DFT results

Within DFT (PBEsol), Cu incorporated on the Ag sublattice (Cu_Ag) in SnAg2Au (P4/mmm) (1 in 16) is found to have a density of states within about 0.4 eV of the Fermi level of 0.309 states/eV per atom.
a CuNiRu2(1 1 0) slab (P4/mmm) (7.2 Å film) was studied in SevenNet-l3i5 (machine-learned potential), where its surface energy equals 2.2 J/m².
P substituting for Ge in La2GeI2 (R-3m) (1 in 7) was studied in PET-OMat-S+D3(BJ) (machine-learned potential), where its substitution energy equals -1.8 eV.
indium(I) selenide (C2/m) was studied in PET-OMAD-S (machine-learned potential), where its energy of formation equals -0.3 eV per atom.